DFT results

Within PBEsol, Ag2Al2TeSe3 (C2) is found to have an electron effective mass m* of 0.11 m0.

Within r2SCAN, the neutral Ar interstitial in AuAlS₂ (#166) (64-atom cell, μi = μi(pure element)) is found to have a formation energy of 2.7 eV.

Within PBEsol, In substituting for Al (site 1 of 3) in Al3B3P4As2 (Cm) (1 in 6) is found to have a substitution energy of 1.2 eV.

The neutral O interstitial in GaAl₇Sb₈ (#8) (32-atom cell, μi = μi(pure element)) was studied in LDA (remark: doubtful: it includes the strain energy of another functional's geometry), where its formation energy equals -2.3 eV.

Within MACE-MPA-0 (machine-learned potential), Ag substituting for Pd (next to 8 Pd and 4 Te) in Pd5Au2Te (C2/m) (1 in 20) is found to have a substitution energy of 0.2 eV.

Within BEEF-vdW, Ru₃Co₂Rh₃ (#25) (remark: doubtful: it includes the strain energy of another functional's geometry) is found to have an alloy formation enthalpy from the Pmm2 parent compounds Ru₃Rh₅ and Ru₃Co₅ of 23.95 meV/atom.

Within r2SCAN+D3(BJ), a sheet of InGaS2 (P63mc) (3 layers) (remark: doubtful) is found to have an ionisation energy of 6.6 eV.

A Li-on-Zn substitution in Ag₅ZnSb (#123) (1 out of 4) was studied in PBEsol, where its density of electronic states g(E) within roughly 0.4 eV on either side of the Fermi level equals 0.347 states/eV per atom.

Within PBEsol, a neutral Nb vacancy in Nb3Ru (Pm-3n) (32-atom cell) is found to have a density of electronic states g(E) within roughly 0.4 eV on either side of the Fermi level of 0.850 states/eV per atom.

Within HSE06, a Pd-on-Ca substitution in brownmillerite-type Ca₂Al₂O₅ (with 12.5% palladium) is found to have a calculated largest Eg near the Fermi energy of 2.746 eV, a calculated energy separation between the highest filled and lowest empty states of 2.746 eV, a total spin moment per cell of 2 μ_B and a largest local spin magnetic moment μ_spin of 1.366 μ_B.

The (001) surface of SiSn (Pnnm) (10.6 Å film, hydrogen-capped) was studied in HSE06, where its ionisation energy equals 5.0 eV.

The (100) surface of HfRhAl (Pnma) (12.6 Å film) was studied in r2SCAN+SOC, where its density of electronic states g(E) within roughly 0.2 eV on either side of the Fermi level equals 0.481 states/eV per atom.

Within TM, CaRuFeSi₂ (#119) is found to have a density of electronic states g(E) within roughly 0.4 eV on either side of the Fermi level of 0.746 states/eV per atom.

Within r2SCAN-L, Sc2Cd (Fmmm) is found to have a density of electronic states g(E) within roughly 0.4 eV on either side of the Fermi level of 1.273 states/eV per atom.

The (110) surface of Ru2NiAl3 (P4/mmm) (4.2 Å film) was studied in r2SCAN, where its density of electronic states g(E) within roughly 0.2 eV on either side of the Fermi level equals 0.849 states/eV per atom.

A Zr-on-La substitution in LaBiTe (#62) (1 out of 8) was studied in PBEsol, where its substitution energy equals 2.6 eV.